Calculated properties

hcp Ru(0001) on both sides of 7 F atoms per nm² (stack order bottom → top, close-packed rows ∥) was studied in DFT-r2SCAN (remark: this method missed its lab check; an idealized interface), where its smallest work of separation among the possible fracture planes equals 2.79 J/m^2. The reaction Ti(CH3COO)3* + CH3COOH(g) → Ti(CH3COO)4* + H* (on O) at a top Ti atom (originally bonded to 5 O) on bare rutile-phase TiO2(110) slab (simulation cell with a 1.15 nm² cross-section parallel to the surface) was studied in r2SCAN+rVV10 (remark: not checked against measurements; a state may be metastable; crowded by its periodic images; sensitive to the slab's thickness), where its ligand-uptake reaction energy equals -0.87 eV. An H atom (neighbours Ga at 1.63 Å (which has 3 O), Zn at 1.83 Å (3 O); nearest O at 2.60 and 2.64 Å) at an O vacancy holding one H (charge +1; as H on metal; the missing O was bonded to 2 Ga and 2 Zn; nearest metals Ga at 1.8 Å, Zn at 2.0 Å, Ga at 2.5 Å, Zn at 2.7 Å and Zn at 2.9 Å) in amorphous ternary oxide containing gallium and zinc in a mole ratio of 1 to 1 was studied in DFT-r2SCAN (remark: such values missed their lab check, which had only other elements; a learned potential made the glass), where its ²H C_Q equals 0.063 MHz and its electric field gradient asymmetry parameter equals 0.32. A self-supporting film (orientation (111), thickness 0.48 nm) of Nb (niobium metal) (Im-3m) (d = 5 ML, current parallel to [10-1], T = 300 K) was studied in PBEsol on rescaled r2SCAN geometries (remark: not checked against measurements), where its conductance per unit width in the ballistic limit equals 4.06 G₀/nm, its Sharvin conductance per unit cross section GSh/A equals 0.663 ×10¹⁵ S/m², its (G_bal/A)/(G_bal/A)_bulk equals 0.347 and its fraction of bulk conductivity at the same constant scattering time equals 0.196. Within ωB97M-V/C-PCM//B3LYP-D4, the wet-etch step in which HF and H3O⁺ in water jointly break the Ga-O bond of the Ga2O3 cluster model GaF2(H2O)-OGa(OH)2(H2O) (3 additional explicit water molecules, 1 M preassociated etchant, incoming ligand binds to the metal first) (remark: this method missed its lab check; the metal has fewer neighbors than in many solids, so may react far more easily than its film; the metal may hold too few waters; ωB97M-V's barriers on metals are below measured ones; forms with a further bridge, which can be much lower, were left out) is found to have a Gibbs free energy of activation ΔG‡ at 25 °C for the greatest climb from the reactants or any previously reached minimum of 46.0 kJ/mol and a common logarithm of the transition-state theory (TST) rate per bond per second with 1 molar pre-associated etchant at 25 °C of 4.7. Within DFT (LDA), Al,W-codoped polar orthorhombic Hf0.5Zr0.5O2 (Pca2₁) with 12.5% Al and 6.25% W on the cation sites (zero stress, single Hf13Zr13Al4W2O64 SQS, single domain, axis 1 ∥ long axis, axis 3 ∥ P (fluorite reference)) (remark: not checked against measurements) is found to have a d33,f (clamped film, along c) of -6.20 pm/V. Within r2SCAN+rVV10, CF2/monolayer WSe2, freestanding (molecular adsorbate, areal density 0.66 nm⁻²) is found to have a minimum nonbonded C(ads)···Se(surf) distance of 3.05 Å and a largest change in C–F bond distance upon adsorption of 0.004 Å. Within rev-vdW-DF2, CH3CHCH adsorbed on the Mo (110) facet (remark: some starts fell apart, so it may be short-lived) is found to have a shortest C-Mo distance (adsorbate C, surface Mo) of 2.21 Å, a shortest H-Mo distance (adsorbate H, surface Mo) of 1.98 Å, a maximum C-H bond length within the adsorbate of 1.17 Å and a maximum C-C bond length within the adsorbate of 1.52 Å.